First-principles data

ωB97X-V run on reactant complex of the gas-phase protolysis Ni(tmeda)Cl2 + HN(CH3)2 → Ni(N(CH3)2)(tmeda)Cl + HCl, triplet; tmeda: tetramethylethylenediamine finished: q_Hirshfeld (first reactant fragment) = -0.16 e, integrated spin density on the atoms of reactant 1 = 1.93
ωB97X-V run on the reactant complex of the gas-phase addition MoO2(acac)2 + BCl3 → MoO(BCl2O)(acac)2Cl, singlet; acac: acetylacetonate finished: q_Hirshfeld (first reactant fragment) = 0.46 e
ωB97X-D3(BJ) run on RhCl3···(CH3)2NNH2 reactant complex on the gas-phase protonolysis pathway to Rh(CH3N(CH3)NH)Cl2 + HCl, 2S+1 = 1 finished: q_Hirshfeld (first reactant fragment) = -0.59 e